Simulation summary

Crystal; Space group; Functional; Rigidity modulus [GPa]; Young modulus [GPa]; Poisson's ratio σ; Theoretical density [g cm⁻³]; Bulk modulus of elasticity [GPa]; A^U
PdFe3P2; Pmc21; r²SCAN; 90.5; 233; 0.29; 7.84; 181; 0.05
RhMn2Se4; C2/m; r²SCAN; 24.8; 66.9; 0.35; 6.45; 74.7; 2.9
V6CrCo; Pm-3; r²SCAN; 88.5; 231; 0.30; 6.84; 196; 0.27
Ti3ScBi3O12; Pc; r²SCAN; 58.6; 148; 0.26; 7.09; 99.6; 0.55
BiZnMg14; Amm2; r²SCAN; 18.0; 47.3; 0.31; 2.84; 41.3; 0.13
Ga2AuAgSr; Imm2; r²SCAN; 19.3; 53.0; 0.37; 8.10; 68.4; 0.88
Mo6LiCl13; P-1; r2SCAN+U; 4.7; 11.8; 0.24; 3.24; 5.7; 5.4
PdNi3Sr2Ge4; P-4m2; r²SCAN; 43.3; 113; 0.30; 6.97; 93.4; 0.59